tetragonal RbAuC₂ (space group P4/mmm), (110) surface plane, 12.6 Å film
functional: DFT-r2SCAN
CBM depth below vacuum: 2.57 eV

tetragonal Tl₂ZnSnSe₄ (space group I-42m), (100) surface plane, 12.0 Å film
functional: BEEF-vdW
CBM depth below vacuum: 5.06 eV

orthorhombic SrZnOTe (space group Cmc2₁), (100) surface plane, 6.4 Å film
functional: DFT-r2SCAN
CBM depth below vacuum: 2.35 eV

B4 magnesium sulfide, (11-20) surface plane, 10.1 Å film
functional: DFT (LDA)
CBM depth below vacuum: 3.49 eV

monoclinic Cs₂NH₅ (space group Cm), (010) surface plane, 4.4 Å film
functional: DFT-HSE06
CBM depth below vacuum: 0.50 eV

Ag2GeTe3 (space group Cc), (010) surface, 20.0 Å film
functional: HSEsol+SOC
CBM depth below vacuum: 4.63 eV

tetragonal Sr₃CaS₄ (space group P4/mmm), (110) surface plane, 14.7 Å film
functional: DFT-HSE06
CBM depth below vacuum: 1.71 eV

monoclinic HfPt₂S₂Se₄ (space group C2/m), 2D slab, 2 layers
functional: rVV10
CBM depth below vacuum: 4.84 eV

rhombohedral Pt₃NiO₈ (space group R-3m), 2D slab, 2 layers
functional: DFT-HSE06
CBM depth below vacuum: 6.37 eV

tetragonal Li₂AcBS₄ (space group I-42m), (100) surface plane, 6.3 Å film
functional: DFT-PBEsol
CBM depth below vacuum: 4.01 eV

Ti2SnPtSe8 (space group C2/m), sheet, 2 layers
functional: rev-vdW-DF2
CBM depth below vacuum: 5.51 eV

Cd2ZnSe3 (space group P3m1), (11-20) surface, 4.2 Å film
functional: PBEsol+D3
CBM depth below vacuum: 3.80 eV

delafossite ScAgO2 (space group R-3m), (11-20) surface, 6.4 Å film
functional: DFT-HSE06
CBM depth below vacuum: 2.10 eV

Sr2ZnWO6 (space group I4/m), (100) surface, 8.3 Å film
functional: DFT (LDA)
CBM depth below vacuum: 3.06 eV

Pb3Sn3S2Se4 (space group P-3m1), (10-10) surface, 3.6 Å film
functional: DFT-HSE06
CBM depth below vacuum: 3.64 eV

rhombohedral Ba₄CaTe₅ (space group R-3m), (11-20) surface plane, 4.8 Å film
functional: DFT-HSE06
CBM depth below vacuum: 1.82 eV

monoclinic LaTl₅Te₄ (space group C2/m), (100) surface plane, 9.9 Å film
functional: DFT-r2SCAN
CBM depth below vacuum: 2.54 eV

monoclinic Cd₃Hg₂S₂Te₃ (space group Cm), (010) surface plane, 6.6 Å film
functional: DFT-PBEsol
CBM depth below vacuum: 4.12 eV

orthorhombic ZnInNO (space group Pca2₁), (100) surface plane, 11.7 Å film
functional: DFT-PBEsol
CBM depth below vacuum: 5.04 eV

monoclinic Ba₅Bi₂O₂ (space group C2/m), (010) surface plane, 11.1 Å film
functional: DFT-r2SCAN
CBM depth below vacuum: 2.03 eV

rhombohedral ScInSe₂ (space group R3m), (11-20) surface plane, 5.7 Å film
functional: DFT-r2SCAN
CBM depth below vacuum: 3.77 eV

rhombohedral CdSn₃Se₄ (space group R-3m), (10-10) surface plane, 3.6 Å film
functional: DFT (LDA)
CBM depth below vacuum: 4.73 eV

monoclinic Mo₂SSe₂Te (space group Cm), 2D slab, 3 layers
functional: r2SCAN+D3(BJ)
remark: doubtful
CBM depth below vacuum: 3.67 eV

tetragonal Ba₂InO₃Cl (space group P4/nmm), (100) surface plane, 8.4 Å film
functional: DFT-r2SCAN
CBM depth below vacuum: 2.86 eV

triclinic BaSr₂CrF₈ (space group P-1), (110) surface plane, 10.6 Å film
functional: DFT-r2SCAN
CBM depth below vacuum: 2.01 eV

tetragonal Na₂CdSnS₄ (space group I-4), (100) surface plane, 6.4 Å film
functional: DFT-HSE06
CBM depth below vacuum: 3.54 eV

In5P4Sb, (010) film, about 11 Å thick ({110} on the underlying cubic axes)
functional: DFT-r2SCAN
CBM depth below vacuum: 4.06 eV

monoclinic TaMo₃ReS₁₀ (space group Cm), 2D slab, 1 layer
functional: r2SCAN+D3(BJ)
CBM depth below vacuum: 4.78 eV

InMnI₃, film with its surfaces parallel to the (110) planes, about 8 Å thick (on the ordered crystal's own axes), with Br for the outermost I
functional: DFT (LDA)
CBM depth below vacuum: 4.35 eV

monoclinic Ag₂HgGeS₃Se (space group Cm), (010) surface plane, 15.9 Å film
functional: DFT (LDA)
CBM depth below vacuum: 5.51 eV

orthorhombic Si₂GeSn (space group Ama2), (100) surface plane, 6.0 Å film, hydrogen-capped
functional: HLE17
CBM depth below vacuum: 4.34 eV

rhombohedral Sc₆ReO₁₂ (space group R-3), (10-11) surface plane, 11.7 Å film
functional: DFT-HSE06
CBM depth below vacuum: 4.05 eV